Simulation summary

| Formula | Symmetry | System | Method | Remark | Result |
|---|---|---|---|---|---|
| trigonal Mg<sub>2</sub>S<sub>3</sub>SeZn<sub>2</sub> | P3m1 | Cl at the Se position, at a (0001) biaxial strain of +1.6% (ordered structure's axes), site fraction 1/4 | GGA-PBEsol | doubtful | calculated maximum bandgap in the neighbourhood of the Fermi energy 1.990 eV |
| cubic CsO<sub>3</sub>Sb | Pm-3m | Sn at the Sb position, with 12.5% tin | r²SCAN | - | unit-cell parameter a 4.145 angstrom; ⟨d⟩ from the doped site to its 6 NNs 2.149 angstrom; relative variation of the volume per atom 0.876 % |
| cubic Mo<sub>3</sub>Ti | Pm-3n | Ta at the Mo position, 1 out of 24 | GGA-PBEsol | - | N(E) within ~0.4 eV of E<sub>F</sub> 0.895 states/eV per atom |
| cubic LiPtSc<sub>2</sub> | Fm-3m | (110) face, 9.2 Å thick | r²SCAN | doubtful: two programs disagree under PBEsol | slab thickness between the outermost nuclei 7.448 angstrom |
| tetragonal Pb<sub>2</sub>STe | P4/mmm | - | GGA-PBEsol | - | volume 30.4 Å³ per atom |
| monoclinic Ge<sub>2</sub>S<sub>6</sub>Sn | C2 | - | MACE-MPA-0+D3(BJ) (machine-learned potential) | - | bulk modulus B 28 GPa |
| bcc iron | Im-3m | (001) face, 5.7 Å thick | LDA | - | N(E) within ~0.2 eV of E<sub>F</sub> 1.512 states/eV per atom; spin polarisation near the Fermi level -67.69 %; largest on-site spin moment 3.028 μB |
| hexagonal BaSn<sub>5</sub> | P6/mmm | (11-20) face, 10.7 Å thick | GGA-PBEsol | - | electron work function 3.86 eV |